wolframite-type MgMoO4 [P2/c] by DFT (PBEsol) => bulk modulus B_0 140 GPa
tetragonal Sr2YCu3O6 [P4/mmm] by DFT (PBEsol) => bulk modulus B_0 119 GPa
trigonal CaSnTeO6 [P312] by MACE-MPA-0+D3(BJ) (machine-learned potential) => bulk modulus B_0 104 GPa
tetragonal Sc5SiS4 [I4/m] by r2SCAN meta-GGA => bulk modulus B_0 98 GPa
CdPbS2 [C2/m] by rev-vdW-DF2 => bulk modulus B_0 60 GPa
cubic ScMoCr4 [F-43m] by HSE06 hybrid DFT => bulk modulus B_0 233 GPa
tetragonal Pt5Sn2 [P4/mmm] by DFT (PBEsol) => bulk modulus B_0 199 GPa
tetragonal Ti5AlPb2 [I4/mcm] by PET-MAD-S 1.6 (machine-learned potential) => bulk modulus B_0 97 GPa
rhombohedral ZrAuCuNi3 [R3m] by EAM (force field) => bulk modulus B_0 161 GPa
trigonal Nb3Si5C8 [P3m1] by PET-OMAD-S (machine-learned potential) => bulk modulus B_0 198 GPa
tetragonal Hf2Ir [I4/mmm] by MACE-MPA-0 (machine-learned potential) => bulk modulus B_0 186 GPa
tetragonal ordered Ta0.75Nb0.25W [I4mm] by PET-OMat-S (machine-learned potential) => bulk modulus B_0 230 GPa